{"compound": "hexagonal lanthana", "space_group": "P-3m1", "system": "zirconium–hydrogen defect pair (Zr_La–H_i), charge +1, spin 1/2, about C1 symmetry, nucleus: La with 7 O at 2.33 to 2.87 Å and 1 H at 2.69 Å, 2.69 Å from the atom with the most spin", "method": "r²SCAN on HSE06 geometries", "remark": "hardly checked against measurements for such a metal; this charge is never the stable one; the isotropic part lacks core polarization", "¹³⁹La isotropic hyperfine coupling constant [MHz]": 29.5, "anisotropic HF constant b of ¹³⁹La (defined by A∥ = a + 2b) [MHz]": 6.92}